Relaxed structures from a DFT study of interstitial Na at the Cd core of the Frank partial of interstitial type in CdTe (F-43m)

They can include metastable forms and reference structures, such as a clean host or a free molecule. Learned potentials proposed many of the starting structures, and made any amorphous part.

The defect in the dipole's cell (Cd312NaTe312, charge -3), relaxed in r2SCAN:
625
Lattice="24.1519 -24.6526 0.0031 23.9229 24.6526 -0.1369 0 0 18.5481" pbc="T T T"
Te 38.878 -1.999 -0.091
Cd 28.046 4.231 -0.091
Cd 19.72 4.259 -0.067
Cd 30.72 8.141 -0.11
Cd 38.495 9.303 -0.131
Cd 30.626 -14.814 -0.04
Te 14.698 -12.512 0.005
Cd 17.262 -11.247 -0.018
Te 9.515 -9.486 -0.001
Te 17.367 -8.404 -0.024
Cd 12.069 -8.171 0.021
Cd 36.155 -8.201 -0.012
Te 12.226 -5.357 0.024
Te 36.1 -5.383 0.046
Cd 6.766 -5.088 0.02
Cd 38.849 -4.821 -0.042
Te 6.701 -2.277 0.01
Cd 4.046 -1.381 -0.004
Te 3.938 1.435 -0.006
Te 17.009 3.33 -0.026
Te 33.512 3.516 -0.043
Te 11.849 8.487 0.01
Cd 11.857 5.685 0.204
Cd 37.006 -0.26 1.273
Te 34.437 -1.089 2.045
Cd 38.03 2.115 1.961
Cd 13.626 -1.013 2.067
Te 40.758 1.444 2.141
Te 8.078 1.566 2.113
Cd 45.504 2.402 2.12
Cd 32.09 -7.468 2.232
Te 40.253 -5.797 2.225
Cd 43.004 -5.16 2.194
Te 16.022 -4.697 2.238
Te 32.05 -4.6 2.236
Te 24.043 -4.22 2.246
Cd 34.835 -4.043 2.218
Cd 26.756 -3.308 2.225
Te 43.124 -2.353 2.162
Cd 40.505 -1.352 2.191
Cd 8.032 -1.222 2.248
Te 26.779 -0.452 2.223
Cd 29.527 0.424 2.205
Cd 21.205 0.482 2.242
Cd 5.389 2.398 2.223
Te 21.165 3.343 2.247
Te 29.452 3.303 2.229
Te 12.834 4.051 2.248
Cd 23.9 4.227 2.232
Cd 15.604 4.536 2.241
Te 37.424 4.773 2.201
Cd 40.057 5.825 2.165
Te 23.98 7.084 2.22
Te 32.088 7.257 2.23
Te 15.828 7.469 2.248
Cd 26.68 8.023 2.213
Cd 18.565 8.201 2.23
Cd 34.566 8.708 2.211
Te 26.737 10.878 2.203
Te 18.635 11.071 2.217
Te 34.691 11.553 2.198
Cd 21.358 11.862 2.21
Cd 29.397 11.916 2.199
Te 21.399 14.704 2.196
Te 29.457 14.769 2.189
Cd 24.087 15.606 2.191
Cd 16.092 16.036 2.221
Cd 32.052 15.969 2.185
Te 24.089 18.439 2.174
Cd 26.74 19.428 2.177
Cd 24.113 23.229 2.164
Te 24.21 -23.255 2.273
Te 21.381 -19.438 2.296
Cd 24.011 -18.432 2.296
Te 16.043 -16.018 2.316
Te 31.924 -15.772 2.274
Te 23.963 -15.604 2.292
Cd 18.64 -14.879 2.305
Cd 26.628 -14.654 2.283
Te 34.685 -12.369 2.272
Te 18.672 -12.05 2.298
Cd 13.305 -11.765 2.338
Te 26.62 -11.823 2.277
Cd 29.33 -10.982 2.27
Cd 21.283 -10.912 2.284
Te 37.468 -9.167 2.312
Te 21.321 -8.067 2.274
Te 29.328 -8.146 2.255
Cd 15.957 -7.545 2.276
Cd 23.991 -7.069 2.262
Te 8.227 -5.858 2.308
Cd 10.815 -4.597 2.34
Cd 18.565 -3.386 2.272
Te 2.826 -2.394 2.327
Te 18.512 -0.508 2.267
Cd 32.126 4.365 2.283
Te 5.054 5.21 2.281
Cd 7.729 6.064 2.271
Cd 10.546 9.459 2.33
Cd 13.36 12.634 2.266
Te 13.448 -8.933 2.352
Te 10.848 -1.767 2.45
Cd 37.341 0.494 4.186
Cd 38.933 -4.752 4.514
Te 38.999 -1.954 4.481
Cd 44.401 -1.421 4.485
Te 30.888 -0.544 4.539
Te 22.636 -0.446 4.549
Cd 33.693 0.307 4.511
Cd 25.359 0.458 4.54
Te 3.978 1.443 4.503
Te 44.438 1.386 4.506
Te 25.315 3.315 4.549
Te 33.599 3.3 4.526
Cd 28.039 4.227 4.539
Te 41.416 5.117 4.517
Cd 11.861 5.456 4.489
Te 19.88 7.144 4.545
Te 28.048 7.093 4.534
Te 35.961 7.923 4.522
Cd 22.593 8.014 4.531
Cd 30.709 8.147 4.549
Cd 38.492 9.251 4.507
Te 22.685 10.873 4.525
Te 30.758 11.018 4.526
Cd 25.372 11.808 4.515
Cd 17.384 12.156 4.54
Cd 33.302 12.339 4.522
Te 25.422 14.654 4.507
Te 17.381 14.994 4.536
Cd 20.118 15.7 4.525
Cd 28.079 15.665 4.499
Te 20.136 18.521 4.517
Te 28.089 18.5 4.489
Cd 22.815 19.414 4.509
Te 22.878 22.24 4.496
Cd 25.487 -22.244 4.563
Te 25.291 -19.417 4.613
Cd 20.106 -18.507 4.638
Cd 27.94 -18.454 4.602
Te 20.027 -15.696 4.629
Te 27.929 -15.63 4.597
Cd 30.633 -14.8 4.585
Cd 22.657 -14.648 4.615
Te 14.711 -12.554 4.643
Te 30.634 -11.974 4.586
Te 22.639 -11.817 4.608
Cd 33.406 -11.349 4.6
Cd 17.256 -11.246 4.61
Cd 25.311 -10.848 4.598
Te 33.361 -8.504 4.572
Te 17.357 -8.4 4.59
Te 25.335 -8.009 4.586
Cd 36.148 -7.96 4.562
Cd 19.938 -7.17 4.595
Cd 28.045 -7.116 4.575
Cd 6.788 -5.068 4.598
Te 36.102 -5.09 4.568
Te 19.982 -4.313 4.573
Te 28.086 -4.265 4.563
Cd 14.69 -3.901 4.613
Cd 30.83 -3.431 4.554
Cd 22.652 -3.3 4.563
Te 6.809 -2.247 4.589
Cd 4.133 -1.371 4.626
Cd 17.081 0.415 4.587
Cd 41.825 2.344 4.563
Te 16.975 3.358 4.562
Cd 19.707 4.256 4.559
Cd 35.92 5.026 4.58
Te 9.014 5.172 4.595
Te 11.837 8.329 4.58
Cd 14.652 8.679 4.583
Te 14.621 11.558 4.587
Te 9.507 -9.478 4.651
Cd 12.046 -8.133 4.665
Te 12.158 -5.31 4.716
Te 14.567 -1.057 4.652
Cd 9.018 2.363 4.653
Cd 11.468 -1.04 5.08
Te 11.721 1.765 5.212
Cd 37.663 1.899 6.509
Te 40.229 -5.805 6.818
Cd 42.976 -5.15 6.832
Te 43.132 -2.346 6.813
Cd 40.534 -1.323 6.75
Cd 29.482 0.427 6.842
Te 40.529 1.468 6.85
Cd 45.609 2.388 6.85
Te 29.455 3.298 6.848
Cd 32.177 4.25 6.845
Te 32.105 7.176 6.835
Cd 26.657 8.018 6.843
Cd 34.56 8.674 6.842
Te 26.718 10.873 6.838
Te 34.694 11.523 6.834
Cd 21.398 11.887 6.849
Cd 29.37 11.923 6.829
Te 21.428 14.725 6.845
Te 29.425 14.768 6.827
Cd 24.116 15.621 6.833
Cd 16.072 16.026 6.842
Cd 32.016 15.959 6.827
Te 24.123 18.452 6.828
Cd 26.778 19.442 6.817
Cd 24.125 23.244 6.819
Te 24.321 -23.236 6.943
Te 29.212 -19.398 6.928
Cd 24.016 -18.436 6.937
Te 31.926 -15.742 6.914
Te 23.971 -15.608 6.933
Cd 18.615 -14.884 6.942
Cd 26.638 -14.662 6.922
Te 34.693 -12.426 6.901
Te 18.655 -12.052 6.935
Te 26.625 -11.829 6.914
Cd 29.334 -10.983 6.904
Cd 21.269 -10.919 6.927
Te 37.42 -9.067 6.882
Te 21.31 -8.074 6.918
Te 29.33 -8.146 6.895
Cd 15.977 -7.606 6.928
Cd 32.08 -7.426 6.886
Cd 23.981 -7.074 6.907
Te 16.097 -4.762 6.902
Te 32.061 -4.571 6.874
Te 24.016 -4.226 6.895
Cd 34.854 -3.972 6.898
Cd 18.605 -3.378 6.894
Cd 26.727 -3.316 6.887
Te 2.85 -2.377 6.939
Te 34.565 -1.07 6.938
Te 18.544 -0.507 6.882
Te 26.745 -0.461 6.869
Cd 21.226 0.479 6.866
Te 7.624 1.409 6.868
Cd 5.034 2.444 6.906
Te 21.15 3.34 6.877
Cd 23.88 4.226 6.859
Cd 15.822 4.551 6.932
Te 37.415 4.658 6.931
Cd 40.015 5.786 6.862
Cd 7.757 6.103 6.916
Te 23.959 7.082 6.855
Te 15.921 7.522 6.881
Cd 18.64 8.264 6.87
Cd 10.576 9.365 6.903
Te 18.675 11.119 6.864
Cd 13.336 12.717 6.879
Te 21.393 -19.454 6.966
Te 16.026 -16.05 6.968
Cd 13.305 -11.786 6.957
Te 13.45 -8.953 6.966
Te 8.127 -5.878 6.953
Cd 10.67 -4.588 7.028
Cd 8.064 -1.38 6.969
Te 13.018 4.811 7.026
Te 10.72 -1.865 7.573
Te 11.909 1.85 7.971
Cd 36.953 -0.228 8.184
Te 14.565 -0.963 8.806
Cd 9.279 2.413 8.884
Te 39.003 -2.027 9.031
Cd 38.883 -4.826 9.114
Cd 30.702 8.152 9.116
Te 30.754 11.021 9.136
Cd 33.301 12.333 9.145
Cd 22.809 19.428 9.141
Te 22.843 22.256 9.138
Te 27.938 -15.615 9.246
Cd 30.643 -14.782 9.24
Cd 22.64 -14.662 9.249
Te 30.638 -11.958 9.227
Te 22.637 -11.828 9.242
Cd 33.414 -11.355 9.215
Cd 25.309 -10.854 9.233
Te 33.358 -8.501 9.205
Te 25.339 -8.014 9.224
Cd 36.135 -7.941 9.199
Cd 19.936 -7.163 9.239
Cd 28.049 -7.121 9.221
Te 36.062 -5.067 9.231
Te 19.968 -4.305 9.231
Te 28.089 -4.271 9.206
Cd 14.683 -3.788 9.154
Cd 30.834 -3.438 9.205
Cd 22.641 -3.302 9.222
Cd 44.348 -1.428 9.176
Te 30.773 -0.554 9.215
Te 22.615 -0.447 9.2
Cd 17.052 0.334 9.215
Cd 25.338 0.458 9.19
Te 44.349 1.383 9.16
Cd 41.707 2.267 9.241
Te 17.008 3.324 9.247
Te 25.299 3.313 9.175
Te 33.54 3.296 9.169
Cd 28.022 4.224 9.153
Cd 19.718 4.255 9.206
Te 41.398 5.065 9.198
Te 9.054 5.194 9.224
Te 19.882 7.143 9.194
Te 28.042 7.091 9.152
Te 35.952 7.926 9.177
Cd 22.592 8.013 9.182
Cd 14.687 8.7 9.183
Cd 38.489 9.265 9.15
Te 22.682 10.871 9.174
Te 14.648 11.583 9.164
Cd 25.368 11.803 9.162
Cd 17.404 12.195 9.184
Te 25.415 14.648 9.159
Te 17.38 15.032 9.17
Cd 20.12 15.723 9.159
Cd 28.07 15.654 9.154
Te 20.124 18.546 9.156
Te 28.069 18.487 9.15
Cd 25.472 -22.219 9.311
Te 25.298 -19.397 9.264
Cd 20.079 -18.523 9.288
Cd 27.948 -18.438 9.252
Te 20.007 -15.711 9.261
Te 14.696 -12.546 9.286
Cd 17.254 -11.262 9.264
Te 9.512 -9.484 9.273
Te 17.363 -8.418 9.255
Cd 12.066 -8.169 9.293
Te 12.224 -5.356 9.294
Cd 6.765 -5.084 9.295
Te 6.697 -2.273 9.293
Cd 4.042 -1.378 9.294
Cd 33.515 0.233 9.343
Te 3.943 1.439 9.29
Cd 35.828 5.069 9.261
Te 11.853 8.49 9.284
Cd 11.859 5.686 9.474
Cd 37.679 1.873 9.814
Cd 13.635 -1.012 11.338
Te 37.468 -9.157 11.43
Te 8.104 1.567 11.387
Cd 32.077 4.389 11.382
Te 32.067 7.276 11.446
Te 31.933 -15.762 11.55
Cd 29.362 -10.921 11.543
Te 29.4 -8.081 11.533
Cd 15.954 -7.549 11.55
Cd 32.167 -7.331 11.532
Cd 23.982 -7.082 11.545
Te 40.192 -5.751 11.474
Cd 42.944 -5.132 11.461
Te 16.019 -4.701 11.51
Te 32.2 -4.453 11.504
Te 24.035 -4.233 11.533
Cd 34.966 -3.614 11.536
Cd 18.561 -3.388 11.549
Cd 26.749 -3.319 11.538
Te 42.954 -2.314 11.459
Cd 40.289 -1.372 11.475
Cd 8.044 -1.221 11.521
Te 35.124 -0.681 11.514
Te 18.504 -0.511 11.541
Te 26.724 -0.462 11.521
Cd 29.448 0.435 11.543
Cd 21.194 0.481 11.513
Te 40.184 1.416 11.459
Cd 5.423 2.409 11.494
Cd 45.501 2.401 11.5
Te 21.162 3.342 11.522
Te 29.409 3.311 11.476
Te 12.837 4.051 11.519
Cd 23.896 4.226 11.504
Te 37.351 4.261 11.508
Cd 15.607 4.536 11.514
Cd 39.833 5.666 11.47
Cd 7.744 6.074 11.543
Te 23.978 7.082 11.493
Te 15.833 7.469 11.517
Cd 26.676 8.022 11.474
Cd 18.569 8.206 11.508
Cd 34.556 8.702 11.491
Te 26.735 10.876 11.474
Te 18.638 11.078 11.502
Te 34.687 11.545 11.473
Cd 21.36 11.868 11.49
Cd 29.393 11.915 11.463
Cd 13.364 12.645 11.479
Te 21.397 14.711 11.484
Te 29.457 14.768 11.461
Cd 24.085 15.61 11.476
Cd 32.046 15.978 11.453
Cd 16.085 16.081 11.486
Te 24.084 18.444 11.472
Cd 26.737 19.428 11.464
Cd 24.09 23.228 11.473
Te 24.201 -23.254 11.594
Te 21.4 -19.438 11.605
Cd 24.025 -18.412 11.583
Te 15.989 -16.145 11.593
Te 23.973 -15.586 11.57
Cd 18.573 -14.944 11.577
Cd 26.639 -14.626 11.556
Te 34.69 -12.358 11.555
Te 18.653 -12.101 11.572
Cd 13.298 -11.769 11.604
Te 26.65 -11.793 11.55
Cd 21.259 -10.939 11.559
Te 13.445 -8.937 11.622
Te 21.313 -8.09 11.552
Te 8.23 -5.852 11.579
Cd 10.819 -4.593 11.611
Te 2.805 -2.393 11.619
Te 5.07 5.218 11.554
Cd 10.554 9.47 11.604
Te 10.858 -1.764 11.726
Te 36.072 -5.311 13.621
Cd 33.609 0.506 13.649
Cd 36.156 -8.132 13.73
Na 37.713 1.223 13.702
Te 33.416 3.496 13.716
Cd 25.544 -22.227 13.831
Te 33.344 -8.519 13.849
Cd 38.819 -4.754 13.787
Te 28.155 -4.243 13.846
Cd 30.924 -3.425 13.848
Cd 22.646 -3.305 13.845
Te 38.756 -1.933 13.828
Cd 44.277 -1.42 13.774
Te 30.914 -0.522 13.818
Te 22.607 -0.45 13.829
Cd 25.315 0.467 13.827
Te 4.018 1.443 13.771
Te 44.194 1.396 13.773
Cd 41.532 2.295 13.8
Te 25.31 3.322 13.824
Te 16.977 3.366 13.839
Cd 28.035 4.244 13.805
Cd 19.711 4.26 13.837
Cd 35.827 5.007 13.835
Te 41.34 5.09 13.791
Cd 11.869 5.458 13.761
Te 19.884 7.148 13.822
Te 28.04 7.105 13.802
Te 35.989 7.869 13.772
Cd 22.598 8.013 13.809
Cd 30.703 8.146 13.79
Te 11.845 8.329 13.849
Cd 14.658 8.69 13.845
Cd 38.5 9.262 13.769
Te 22.688 10.872 13.802
Te 30.755 11.019 13.787
Te 14.616 11.568 13.821
Cd 25.376 11.803 13.793
Cd 17.373 12.188 13.811
Cd 33.288 12.357 13.781
Te 25.427 14.649 13.784
Te 17.351 15.031 13.812
Cd 20.093 15.725 13.796
Cd 28.086 15.656 13.778
Te 20.086 18.55 13.787
Te 28.098 18.492 13.764
Cd 22.772 19.43 13.784
Te 22.772 22.262 13.772
Te 25.317 -19.406 13.886
Cd 20.037 -18.527 13.901
Cd 27.962 -18.442 13.875
Te 19.997 -15.713 13.897
Te 27.928 -15.621 13.87
Cd 30.631 -14.8 13.859
Cd 22.629 -14.656 13.884
Te 14.709 -12.552 13.908
Te 30.616 -11.975 13.86
Te 22.639 -11.821 13.879
Cd 33.381 -11.362 13.881
Cd 17.26 -11.251 13.881
Cd 25.313 -10.843 13.867
Te 9.502 -9.465 13.919
Te 17.356 -8.406 13.862
Cd 12.045 -8.13 13.933
Te 25.359 -8.001 13.859
Cd 19.937 -7.175 13.869
Cd 28.071 -7.095 13.852
Cd 6.795 -5.07 13.873
Te 19.976 -4.317 13.85
Cd 14.69 -3.901 13.885
Te 6.821 -2.249 13.861
Cd 4.148 -1.372 13.895
Te 14.573 -1.057 13.923
Cd 17.084 0.423 13.862
Cd 9.038 2.366 13.929
Te 9.023 5.173 13.867
Te 12.159 -5.308 13.988
Cd 11.481 -1.037 14.356
Te 11.739 1.767 14.496
Cd 36.512 -1.883 16.029
Te 35.233 0.671 16.028
Cd 45.602 2.393 15.995
Cd 24.121 23.242 16.049
Te 37.412 -9.131 16.126
Te 40.146 -5.749 16.125
Cd 42.903 -5.152 16.106
Te 32.28 -4.484 16.142
Cd 35.183 -4.171 16.136
Te 42.999 -2.333 16.112
Cd 40.381 -1.358 16.062
Te 26.733 -0.455 16.132
Cd 29.455 0.454 16.091
Te 7.644 1.405 16.141
Te 40.114 1.417 16.081
Te 29.436 3.323 16.126
Cd 23.892 4.23 16.143
Cd 32.132 4.346 16.132
Te 37.392 4.369 16.111
Cd 39.842 5.763 16.101
Te 23.968 7.086 16.134
Te 32.09 7.25 16.107
Cd 26.669 8.018 16.128
Cd 18.637 8.274 16.142
Cd 34.568 8.698 16.062
Te 26.726 10.871 16.116
Te 18.665 11.131 16.13
Te 34.693 11.543 16.083
Cd 21.392 11.893 16.119
Cd 29.384 11.904 16.11
Cd 13.347 12.674 16.142
Te 21.417 14.731 16.105
Te 29.434 14.753 16.103
Cd 24.107 15.622 16.1
Cd 32.018 15.958 16.104
Cd 16.039 16.077 16.124
Te 24.115 18.455 16.082
Cd 26.775 19.437 16.081
Te 24.308 -23.237 16.16
Te 21.403 -19.448 16.193
Te 29.22 -19.399 16.202
Cd 24.023 -18.419 16.194
Te 16 -16.068 16.236
Te 31.923 -15.752 16.183
Te 23.972 -15.593 16.196
Cd 18.594 -14.901 16.216
Cd 26.64 -14.641 16.192
Te 34.692 -12.448 16.165
Te 18.653 -12.064 16.206
Cd 13.304 -11.775 16.221
Te 26.637 -11.808 16.185
Cd 21.267 -10.924 16.198
Cd 29.346 -10.942 16.178
Te 13.448 -8.944 16.235
Te 21.317 -8.075 16.188
Te 29.383 -8.103 16.168
Cd 15.977 -7.602 16.198
Cd 32.141 -7.339 16.164
Cd 23.988 -7.071 16.173
Te 8.133 -5.879 16.228
Te 16.095 -4.758 16.177
Te 24.036 -4.222 16.165
Cd 18.601 -3.373 16.167
Cd 26.752 -3.312 16.152
Te 2.843 -2.38 16.192
Cd 8.077 -1.385 16.242
Te 18.539 -0.503 16.161
Cd 21.218 0.486 16.151
Cd 5.059 2.446 16.179
Te 21.158 3.347 16.155
Cd 15.823 4.563 16.208
Cd 7.766 6.095 16.191
Te 15.916 7.539 16.156
Cd 10.574 9.35 16.172
Cd 10.676 -4.588 16.304
Te 13.02 4.819 16.302
Te 10.732 -1.865 16.847
Te 11.918 1.856 17.256
Cd 37.513 1.788 17.668
Te 14.565 -0.961 18.086
Cd 41.718 2.3 18.205
Cd 9.284 2.409 18.168
Cd 33.528 0.554 18.324
Te 44.361 1.398 18.305
Cd 14.682 -3.787 18.431
Cd 30.915 -3.432 18.42
Cd 44.384 -1.409 18.385
Te 30.857 -0.523 18.378
Cd 35.9 5.148 18.365
Te 41.398 5.089 18.359
Te 28.055 7.096 18.443
Te 35.953 8 18.41
Te 22.681 10.873 18.441
Te 30.764 11.014 18.428
Cd 25.37 11.801 18.436
Cd 33.309 12.33 18.414
Te 25.415 14.646 18.423
Te 17.365 15.033 18.43
Cd 28.073 15.648 18.423
Cd 20.11 15.716 18.425
Te 20.118 18.538 18.396
Te 28.07 18.482 18.413
Cd 22.801 19.424 18.396
Te 22.863 22.253 18.376
Cd 25.464 -22.228 18.532
Te 25.286 -19.405 18.52
Cd 20.084 -18.517 18.51
Cd 27.937 -18.453 18.521
Te 20.017 -15.704 18.524
Te 27.92 -15.631 18.513
Cd 22.649 -14.654 18.517
Te 30.606 -11.992 18.495
Te 22.644 -11.82 18.513
Cd 33.38 -11.414 18.47
Cd 25.315 -10.843 18.502
Te 33.336 -8.567 18.463
Te 25.35 -8.002 18.491
Cd 19.942 -7.155 18.505
Cd 28.06 -7.099 18.476
Te 19.973 -4.297 18.5
Te 28.144 -4.247 18.46
Cd 22.647 -3.295 18.483
Te 22.625 -0.439 18.474
Cd 17.05 0.338 18.495
Cd 25.35 0.465 18.465
Te 25.317 3.32 18.46
Te 9.052 5.189 18.504
Te 19.882 7.147 18.464
Cd 22.594 8.015 18.456
Cd 14.683 8.709 18.466
Te 14.632 11.592 18.467
Cd 17.391 12.194 18.452
